Calculated properties

| Formula | Space group | System | Theory | Average volume per atom [Å3/atom] |
|---|---|---|---|---|
| CaLa | P4/mmm | 1 + 1 superlattice | RPBE | 41 |
| Ti4Al2CN | P-6m2 | 2 + 2 superlattice | LDA | 13 |
| Ta2CuLiO6 | R32, rhombohedral | superlattice with 1/1 periodicity | PBEsol | 11 |
| Sn3HfSe4S4 | R-3m, rhombohedral | superlattice with 2/2 periodicity | PBEsol | 25 |
| TaGeSi | Fdd2, orthorhombic | - | PET-MAD-S 1.6 (machine-learned potential) | 15 |
| VTi2ZrSi2Ge2 | Pmm2, orthorhombic | superlattice with 1/1 periodicity | RPBE | 16 |
| IrCo | R-3m, rhombohedral | superlattice with 2/2 periodicity | SevenNet-l3i5 (machine-learned potential) | 13 |
| NiCoFe2B4 | Pm, monoclinic | superlattice with 1/1 periodicity | PBE | 8 |
| AlGaAsP | Pmm2 | 2 + 2 superlattice | PBE | 22 |
| ordered PbGe0.5Sn0.5 | P3m1, trigonal | - | PET-OMAD-S (machine-learned potential) | 35 |
| VSnSe2S2 | Pm | 1 + 1 superlattice | PBE+D3(BJ) | 21 |
| La2Te2BrCl | Pmc21, orthorhombic | superlattice with 1/1 periodicity | MACE-MPA-0 (machine-learned potential) | 30 |